With r²SCAN, we obtain for Ca₇IrZnZr (P4/nmm) a density of 3.00 g/cm³, an energy above competing phases of 82 meV/atom, a cohesive energy of 3.05 eV/atom and a states at Fermi level of 1.12 per eV per atom.
Calculations on a (112̄0) slab of LaMg₃Pd₂ (P6/mmm) with r²SCAN yield a surface energy of 0.95 J/m².
Calculations on HfTaW3Re (R3m) with r²SCAN yield a bulk modulus of 262 GPa.
Calculations on AlB₂CrO₆ (C2/m) with r²SCAN yield a density of 3.77 g/cm³, an energy above competing phases of 55 meV/atom and a cohesive energy of 6.34 eV/atom.
Calculations on Hg₂MoSe₈W₃ (P3̄m1) with r2SCAN+rVV10 yield a density of 9.15 g/cm³, an energy above competing phases of 13 meV/atom and a cohesive energy of 4.40 eV/atom.
Calculations on MoNTi₂Zr₃ (Fd3̄m) with r²SCAN (remark: the magnetic order is undecided) yield a net moment of 0.07 μB per atom.
With r2SCAN+rVV10, we obtain for C15 Be₂Cu a volume of 8.8 Å³ per atom.
With r²SCAN, we obtain for BiCa₂O₆V (Cmc2₁) a net moment of 0.00 μB per atom.